Task: estimate the HSEsol result for a slab model of the (11-20) surface of Sr2AsI (about 9 Å thick (on the ordered crystal's own axes), with Sb for the outermost As).
Answer: theoretical minimum direct energy gap 1.595 eV

Q: What does DFT-LDA give for a neutral vacancy on the S sublattice in ordered ScTe0.5S0.5 in R3m, rhombohedral (28-atom cell)?
A: The density of electronic states g(E) within roughly 0.4 eV on either side of the Fermi level is 0.514 states/eV per atom.

Q: What does r2SCAN meta-GGA give for a (100)-oriented surface of LaAg2Sn2 in I4/mmm, tetragonal (6.8 Å film)?
A: The mean nearest-neighbor separation is 2.868 angstrom, the slab thickness d between the centres of the outermost atoms is 5.148 angstrom and the closest atom–atom distance is 2.715 angstrom.

Task: estimate the DFT-LDA result for a (0001)-oriented surface of YAgSSe in R-3m, rhombohedral (10.9 Å film).
Answer: surface energy 0.49 J/m²

Q: What does r2SCAN+rVV10 give for a neutral In-on-Ga antisite (site 2 of 4) in ordered In0.5Ga0.5P0.75As0.25 in Pm, monoclinic (32-atom cell, from the pure elements)?
A: The formation energy E_f is 0.28 eV.

Task: estimate the DFT (PBEsol) result for Ga5AlAs5Sb in Pm, monoclinic.
Answer: theoretical HOMO-LUMO energy gap ΔEHL 0.200 eV and theoretical largest energy gap near the Fermi level 0.306 eV

Q: What does r2SCAN+rVV10 give for In4Se3S in Pm (remark: doubtful: it includes the strain energy of another functional's geometry)?
A: The formation enthalpy is -0.67 eV/atom.

Task: estimate the DFT (PBEsol) result for a (100)-oriented surface of Ba2MgP2 in Cmc21, orthorhombic (4.4 Å film).
Answer: theoretical E_gap 1.11 eV